Calculated properties

1. clean (110) surface of molybdenum, inhibitor layer of ethanol (bound by EtOH → C2H5O* + ½ H2), 1.54 nm² supercell, coverage of 0.7 molecules/nm²: r2SCAN+rVV10 mean oxygen-molybdenum bond length to the surface 2.18 Å, Bader charge of the largest adsorbed moiety of a molecule, averaged over the molecules -0.65 e, change in the surface-normal dipole moment per cell compared with the uninhibited surface, positive if its positive end is on the vacuum side 0.39 e Å